Calculated properties

DFT-HSE06 gives B on Si's site next to B on Si's site in Si2N2O [Cmc21] (charge -1, spin 1/2, about C1 symmetry, nucleus: B with 1 O at 1.47 Å and 3 N at 1.55 to 1.69 Å, part of the defect, 1.69 Å from the atom with the most spin) (remark: in a test radical the isotropic part was over 25% off the all-electron value) an isotropic ¹¹B hyperfine coupling constant of -16.4 MHz and a ¹¹B anisotropic hyperfine constant b (A∥ = a + 2b) of 2.03 MHz.
PBEsol on HSE06 geometries gives an N vacancy with added 2 F (charge +1; 0.2 Å into the Si from the interface; nearest its centre are F at 1.2 Å, F at 1.3 Å and Si at 2.3 Å) in a stack of Si3N4 on (001)-oriented Si (remark: atoms' shifts narrowly missed their lab check; one small model of the interface) a defect-induced Si 2p BE shift in the initial-state approximation (one atom, 2.3 Å from the defect center) of 0.80 eV, a defect-induced Si 2p core-level binding energy shift (initial-state approximation, mean of 2 atoms at 2.4 Å from the defect centre) of 0.43 eV, a defect-induced N 1s BE shift in the initial-state approximation (one atom, 2.8 Å from the defect center) of 0.44 eV, a defect-induced N 1s core-level binding energy shift (initial-state approximation, mean of 2 atoms at 3.0 Å from the defect centre) of 0.40 eV, a defect-induced N 1s BE shift in the initial-state approximation (one atom, 3.1 Å from the defect center) of 0.58 eV and a defect-induced Si 2p BE shift in the initial-state approximation (one atom, 3.2 Å from the defect center) of 0.62 eV.
PBE0-D3(BJ) on r2SCAN+rVV10 geometries predicts that one HF molecule in glassy SiO2 (at one cell's bottleneck, in a ring of 9 Si and 9 O atoms, centred 2.34 Å from the nearest atom of the undisturbed glass, closest contact H to O 1.68 Å) (remark: not checked against measurements; a learned potential made the glass) has an Ea for permeation (highest transition state on the easiest route through the glass vs. the free gas) of 0.12 eV and an overall diffusion barrier along the optimal minimum-energy path (MEP) through the glass, referenced to the lowest-energy site of 0.51 eV.
LAK on r2SCAN geometries predicts that an O atom (neighbours Zn at 1.95 Å (which has 5 O), In at 2.04 Å (5 O), In at 2.10 Å (4 O); 2.86 Å from the defect) at an O vacancy holding one H (charge 0; as H on metal; the missing O was bonded to 2 In and 1 Zn; nearest metals Zn at 1.8 Å, In at 2.2 Å, In at 2.3 Å, Zn at 2.9 Å and Ga at 3.5 Å) in amorphous indium gallium zinc oxide with an atomic ratio of In:Ga:Zn = 2:1:2 (remark: a learned potential made the glass; it may ionize in a larger cell; this form is never the stable one in HSE06) has a s-orbital spin population in the atom's PAW sphere of 0.008 electrons and a p-orbital spin population in the atom's PAW sphere of 0.080 electrons.
PBE0-D3(BJ)/SMD//B3LYP-D4 gives the breaking of the Al-O bond in a cluster model of Al2O3, AlCl2(H2O)-OAl(OH)2(H2O), by HF with H3O⁺ participation in the aqueous phase (extra explicit H2O: 3, etchant: 1 mol/L, preassociated, pathway: metal binds incoming ligand first) (remark: this method missed its lab check; the metal has fewer neighbors than in many solids, so may react far more easily than its film; the metal may hold too few waters; ωB97M-V's barriers on metals are below measured ones; forms with a further bridge, which can be much lower, were left out) an activation free energy at 25 °C (largest rise from the reactants or any earlier minimum) of 37.4 kJ/mol and a base-10 logarithm of the per-bond Eyring rate in s⁻¹ at 25 °C and a pre-associated etchant concentration of 1 mol L⁻¹ of 6.2.
DFT-HSE06 gives a Ba atom occupying a Hf lattice site paired with Li at an interstitial site in baddeleyite-type hafnium oxide (q = 0, S = 1/2, approximately C1 symmetry) (remark: this charge is never the stable one) a summed spin population Σρ(Ba) of 0.01 electrons, a summed spin population Σρ(Hf) of -0.03 electrons, a summed spin population Σρ(Li) of 0.00 electrons and a summed spin population Σρ(O) of 1.02 electrons.
harmonic transition-state theory on RPBE//rev-vdW-DF2 predicts that the reaction MoO2F2* → MoOF2* + O* on Mo(110) precovered with 10.7 NH per nm² (1.12 nm² cell) (remark: the layer rearranges into a higher form than its reference, and a lower one may exist; the barrier may be too high, as the path starts above the reactants' lowest state; the saddle has no imaginary mode on a rigid slab; the saddle is mainly another motion than the bond's breaking; may be too fast, as any rise to the separated fragments isn't counted) has a log10 of the forward rate constant in s⁻¹ at 200 °C of 5.1, a log10 of the forward rate constant in s⁻¹ at 300 °C of 6.4 and a log10 of the forward rate constant in s⁻¹ at 400 °C of 7.3.
rev-vdW-DF2 gives SiCl2F2 adsorbed on Si-terminated HfSi(210) (axes b < c < a) (remark: this method missed its lab check) an adsorption energy E_ads (negative = bound) of -0.55 eV and a formation energy referenced to gas-phase HF, SiH4, HCl and H2 of -4.68 eV.
HSE06 on r2SCAN geometries gives a Zn atom (bonded to 5 O; 3.95 Å from the defect) at interstitial H (charge +1; as a hydroxyl; nearest metals Zn at 2.2 Å, Ga at 2.5 Å, Zn at 2.5 Å, Zn at 2.9 Å and Ga at 3.0 Å) in amorphous Ga-Zn mixed oxide with a molar Ga-to-Zn ratio of 1:2 (remark: such values missed their lab check; a learned potential made the glass) a QCC C_Q for Zn-67 of -18.9 MHz.
r2SCAN with a full core hole predicts that an O atom (neighbours Ga at 1.80 Å (which has 4 O), Zn at 1.94 Å (5 O), Zn at 1.96 Å (4 O)) in amorphous Ga-Zn mixed oxide with a molar Ga-to-Zn ratio of 1:1 (defect-free quenched configuration #2, spectral broadening 1 eV, measured ZnO peak used as the energy calibration standard) (remark: not checked against measurements; a learned potential made the glass) has a cross section at the 1st of 3 maxima in the O K-edge NEXAFS spectrum of 0.89 Mb, an O K-edge XAS peak cross-section (peak 2 of 3) of 0.68 Mb and a σ_peak (O K-edge XAS, peak 3 of 3) of 0.55 Mb.
LAK on r2SCAN geometries gives InAs (F-43m) with B on 1.56% of the In sites (2.8×10²⁰ cm⁻³) (periodic array of neutral dopants, at the undoped r2SCAN+rVV10 lattice, no spin-orbit coupling) (remark: the same calculation in HSE06 missed its lab check) a calculated doped-minus-undoped band gap difference using the host-like band edges of -0.079 eV.
HSE06 on r2SCAN geometries gives a Zn atom (neighbours O at 1.98, 2.02 and 2.05 Å; H at 1.63 Å; nearest metal Ga at 2.90 Å; 1.63 Å from the defect) at interstitial H (charge -1; as H on metal; nearest metals Zn at 1.6 Å, Ga at 1.8 Å, In at 3.1 Å, In at 3.3 Å and In at 3.3 Å) in amorphous In-Ga-Zn oxide (In:Ga:Zn = 3:1:1) (remark: such values missed their lab check; a learned potential made the glass; usually not the lowest form at this charge) a QCC C_Q for Zn-67 of -11.5 MHz and a quadrupolar asymmetry of 0.22.
DFT-HSE06 predicts that Ca on Ga's site next to Si on Ga's site in β-Ga2O3 [C2/m] (charge +1, spin 1/2, on the Ga site with 4 O at a mean 1.84 Å and the Ga site with 6 O at a mean 2.00 Å, about C1 symmetry, nucleus: O with 3 Ga at 1.84 to 1.96 Å, 2.84 Å from the atom with the most spin) has a smallest-magnitude principal value of the ¹⁷O hyperfine tensor of -1.16 MHz, an intermediate-magnitude principal value of the ¹⁷O hyperfine tensor of -1.38 MHz, a largest-magnitude principal value of the ¹⁷O hyperfine tensor of -25.3 MHz and a core-polarization contribution to the ¹⁷O isotropic hyperfine coupling constant of 6.55 MHz.
DFT-PBEsol predicts that Bi_4 cluster on the bare buckled-dimer Si(100) surface in its p(2×2) cell (most favorable adsorption geometry found, cluster unreacted with the surface) (remark: the same calculation in r2SCAN+rVV10 missed its lab check) has a cluster binding energy per atom vs. separated adatoms on the surface (positive = bound) of 0.64 eV, an E_detach (one atom to an isolated adatom) of 0.70 eV, a binding energy per atom relative to free atoms (positive = bound) of 3.52 eV and an energy cost of dividing into two surface-bound clusters with 2 and 2 atoms of -0.74 eV.
DFT-r2SCAN predicts that rutile GeO2 (P42/mnm) with W on 4.17% of the Ge sites (1.5×10²¹ cm⁻³) (periodic array of neutral dopants, at the undoped r2SCAN lattice, site symmetry mmm) (remark: not checked against measurements; another form is close in energy, and other methods may prefer it; dopant states pin the Fermi level, so the carrier count is an estimate) has a spin–orbit coupling (SOC) contribution to the Fermi level position above the conduction band bottom for rigid-band filling of the pure host to the same electron density of 0.000 eV.
DFT-r2SCAN gives an added Be atom in a-W36Si14N50 (seeded in the largest open-volume sites and relaxed, site-averaged) (remark: this method missed its lab check; a learned potential made the glass; single hops understate the barrier to diffusion) a smallest single-jump activation barrier of 0.77 eV and a dissolution energy at the saddle point of the lowest-barrier hop, relative to bulk Be of -0.13 eV.
RPBE//rev-vdW-DF2 predicts that the reaction Ti(C6H6)2(g) + 2 SiHCl3(g) → TiSi(s) + 2 C6H6(g) + SiCl4(g) + 2 HCl(g) (remark: this method missed its lab check, putting depositions too far uphill) has a ΔE_elec of reaction of -0.40 eV, a free energy change of the reaction at 200 °C, 1 bar of each gas of -1.56 eV, a free energy change of the reaction at 300 °C, 1 bar of each gas of -1.80 eV and a free energy change of the reaction at 400 °C, 1 bar of each gas of -2.03 eV.
DFT-HSE06 predicts that a Si vacancy with added 4 H near the interface of Si4O5N2 on Si(001) (1.0 Å into the Si from interface 1) (remark: one site in one model; not checked against measurements) has a total energy gain from adding 4 free H atoms, charge state 0 throughout of 11.71 eV, a binding energy relative to 4 free H atoms (positive if bound), Fermi level at the VBM of Si of 11.31 eV, a dissociation energy into 4 free H atoms, Fermi level at midgap of Si of 11.71 eV and an energy released on binding 4 free H atoms, EF = E_CBM of Si of 11.71 eV.
DFT-HSE06 predicts that an Ag atom occupying a Zn lattice site in zinc-blende ZnS [F-43m, No. 216] (most stable geometry for each charge state) (remark: a charge isn't stable at this strain; not checked against measurements) has an ε(+1/0) − E_VBM at ΔV/V = -1.5% (hydrostatic) of -0.002 eV, a thermodynamic transition level +1/0 above the valence band edge for -2% biaxial strain on (001), in the most stable defect orientation of -0.006 eV, a thermodynamic transition level +1/0 above the valence band edge for +2% biaxial strain on (001), in the most stable defect orientation of -0.115 eV, a Fermi level above EV at which the stable charge state changes between +1 and 0, for the lowest-energy defect orientation at -1% strain under uniaxial stress along [110] of -0.054 eV and a Fermi level above EV at which the stable charge state changes between +1 and 0, for the lowest-energy defect orientation at +1% strain under uniaxial stress along [110] of -0.002 eV.
RPBE gives Cu diffusion along the Σ5 (001) twist grain boundary in fcc Rh (remark: the same calculation in r2SCAN missed its lab check; may depend on the cell's width) an activation energy in the easiest direction minus the bulk value of -1.59 eV and a lowest grain-boundary diffusion activation energy relative to bulk, including the segregation energy of -1.79 eV.
rev-vdW-DF2 gives the band of the Ti-O stretch of OH bonded to Ti (mixed with the bend of OH bonded to Ti; torsion of OH bonded to Ti; the higher in wavenumber of 2 such; 4 modes per cell) on anatase TiO2(001) covered with terminal (on-top) OH at 4.7 per nm² (A_cell = 1.3 nm²) (remark: not checked against measurements; the real surface's full reconstruction is left out) an IIR per cell (E ⊥ surface) of 150 km/mol.
r2SCAN with half a core hole gives an O atom (neighbours In at 2.07 Å (which has 5 O), In at 2.07 Å (6 O), In at 2.26 Å (6 O), In at 2.48 Å (6 O); 2.74 Å from the defect) at an O vacancy (charge +2; the missing O was bonded to 1 In and 2 Zn; nearest metals In at 2.2 Å, Zn at 2.3 Å, Zn at 2.5 Å, In at 3.2 Å and In at 3.7 Å) in amorphous In-Zn mixed oxide with a molar In-to-Zn ratio of 5:1 (smeared by 1 eV, energy axis anchored to the peak position measured for ZnO) (remark: not checked against measurements; a learned potential made the glass) a cross section at the 1st of 3 maxima in the O K-edge NEXAFS spectrum of 1.09 Mb, an O K-edge XAS peak cross-section (peak 2 of 3) of 1.04 Mb and a σ_peak (O K-edge XAS, peak 3 of 3) of 0.42 Mb.
harmonic transition-state theory on RPBE//rev-vdW-DF2 predicts that fluorine transfer to the surface (WF6* → WF5* + F*) on tetragonal WSi2(112) with Si termination and an initial Si adatom density of 14.5 nm⁻² (lateral cell area: 1.24 nm²) (remark: the search may have missed a lower arrangement of the layer; the saddle is mainly another motion than the bond's breaking; may be too fast, as any rise to the separated fragments isn't counted) has a base-10 logarithm of the reactive sticking coefficient at 300 °C of -6.7.
PW6B95-D3(BJ)//ωB97X-D3(BJ) gives the homogeneous gas-phase protolytic reaction between RuCl2(CO)3 and N2H4 producing Ru(NH2NH)Cl(CO)3 and HCl (remark: the same calculation in ωB97M-V missed its lab check on activation energies) an enthalpy of the singlet transition state for step 1 of 2 relative to the separated reactants at 298 K of -30.5 kJ/mol.
RPBE//rev-vdW-DF2 predicts that the reaction Co(EtCp)2* → Co(cyclo[C(CHCH3)CHCHCHCH])(EtCp)* + H* on Si-terminated CoSi2(111) precovered with 4.0 CH3 per nm² (1.49 nm² cell) (remark: includes a transfer of charge that depends on the cell, and is probably overstated; the reactant is unbound in this method, so this means little) has an intrinsic activation energy of the surface step, from the adsorbed reactant of 1.20 eV.
harmonic transition-state theory on optB88-vdW//rev-vdW-DF2 gives the elementary step Si3H8* → SiH3SiHSiH3* + H* on the Si termination of tetragonal MoSi2(112) at 5.6 nm⁻² I precoverage (lateral cell area: 1.24 nm²) (remark: the same calculation in rev-vdW-DF2 missed its lab check on clean surfaces' barriers; the surface itself rearranges; the layer rearranges into a higher form than its reference, and a lower one may exist; the barrier may be far too high, as the path may not begin at the reactant's lowest pose; the search may have missed a lower arrangement of the layer) a log₁₀(k_−1/s⁻¹), reverse step, per site with θ = 1 for each reacting adsorbate, T = 300 °C of 3.1.
PBE0-D3(BJ) on r2SCAN+rVV10 geometries predicts that one Ar atom in amorphous SnO2 (at one cell's bottleneck, in a ring of 5 Sn and 5 O atoms, centred 1.59 Å from the nearest atom of the undisturbed glass, closest contact Ar to O 2.43 Å) (remark: not checked against measurements; a learned potential made the glass; bonds of the glass change; a lower path may be missing) has an Ea for permeation (highest transition state on the easiest route through the glass vs. the free gas) of 5.11 eV and an overall diffusion barrier along the optimal minimum-energy path (MEP) through the glass, referenced to the lowest-energy site of 3.33 eV.
DFT-r2SCAN predicts that an O atom (bonded to 3 Ga; to 2 Ga without the defect; 3.94 Å from the defect) at interstitial H (charge +1; as a hydroxyl; nearest metals Ga at 2.3 Å, Ga at 2.5 Å, Ga at 2.6 Å, Ga at 3.0 Å and Ga at 3.2 Å) in amorphous In-Ga mixed oxide with a molar In-to-Ga ratio of 1:5 (remark: such values missed their lab check; a learned potential made the glass) has a ¹⁷O quadrupolar coupling constant C_Q of 5.57 MHz and a quadrupolar asymmetry of 0.22.
DFT-r2SCAN gives the (101) surface of ZrAl3 [I4/mmm] (D023 structure, 15.6 Å slab, relaxed in the 1×1 cell, cut between atomic planes 0.49 Å apart, with Al outermost on both sides, on one of the slab's two faces, for the Zr atom 0.89 Å below the outermost atom) an outward displacement from the ideal bulk position of -0.01 Å, a lateral displacement relative to the bulk-terminated position of 0.06 Å, a net Bader charge of 0.88 e and a d_min(Zr-Al) of 2.811 Å.
one-shot HSE06 on r2SCAN+rVV10 orbitals and geometries predicts that a Pca2_1 HfO2 (100) slab in vacuum (6 cation layers) (c is the polar axis, 1×2 cell, bare, 1 La substituting Hf plus 1 F substituting O per 51 Å² cell, in the second cation layer) (remark: the same calculation in r2SCAN+rVV10 missed its lab check) has a segregation energy relative to the film center (negative if favorable) of -0.225 eV per La.
B3LYP-D4/C-PCM gives the fourth transition state in the aqueous cleavage of the Si-O bond of SiF3-OHf(OH)3 (a cluster model of a silicate of Hf) by water (helped by H3PO4) (3 further explicit waters, etchant at 1 mol/L, associative path; at this point: H transfer) a Si(central)–O(leaving) bond length of 1.902 Å and an imaginary frequency magnitude of 401 1/cm.
r2SCAN on r2SCAN+rVV10 geometries gives a C atom (bonded to H and 2 N; C-N 1.32 to 1.34 Å) of intact adsorbed 1,2,4-triazole on bare Co(0001) surface (adsorbate coverage of 1.19 per nm²) a ground-state partial charge on C from Bader analysis of 1.07 e and a ground-state local spin moment of C of -0.01 μB.